The reaction Se-Se + H2 → Se-H + H-Se of one molecule with one Se-Se bond in GeSe2 in non-crystalline form (at one 2.41 Å bond picked for a low transition state, with the attacked Se bonded to 1 Ge and 1 Se, and the leaving Se to 1 Se and 1 Ge at an angle of 96° to the bond) was studied in transition-state theory on r2SCAN+rVV10 (remark: not checked against measurements; a learned potential made the glass; no tunnelling or back reaction), where its pre-exponential factor including the ZPE term at 25 °C (log10 of the value in s⁻¹) equals 11.6, its log10 of the reaction rate constant k in s⁻¹ at 400 °C, starting from the molecular precursor state beside the bond equals 2.1, its lg r at 400 °C (reaction frequency r per bond in s⁻¹, gas uptake equilibrated at 1 bar) equals -3.5, its pre-exponential factor including the ZPE term at 400 °C (log10 of the value in s⁻¹) equals 11.2, its log10 of the reaction rate constant k in s⁻¹ at 900 °C, starting from the molecular precursor state beside the bond equals 5.8 and its lg r at 900 °C (reaction frequency r per bond in s⁻¹, gas uptake equilibrated at 1 bar) equals 1.0.